DFT results

According to ωB97M-V//r2SCAN+rVV10 with a CCSD(T) cluster correction, the reaction BH3(g) + H* → BH2* + H2(g) (exchange with a surface group; the two bonds swap partners) at a surface Si atom on hydrogen-passivated silicon (111) surface (1.15 nm² cell) (remark: not checked against measurements) has an adsorption energy prior to reaction, negative for binding of -0.56 eV and an energy change on going from the separated reactants to the separated products of 0.10 eV.
At the r2SCAN+rVV10 level, the reaction O-H* + SiMe3(NC4H8) → O-SiMe3* + pyrrolidine (first ligand exchange) on a-SiO2 with 4.1 OH/nm² (1.45 nm² cell) (remark: not checked against measurements; one patch of a glass that a learned potential made) shows an adsorption energy prior to reaction, negative for binding of -1.20 eV, an energy change on going from the separated reactants to the separated products of -0.97 eV, an energy change from separated reactants to products still adsorbed on the surface of -1.88 eV and a desorption energy of the volatile product of 0.92 eV.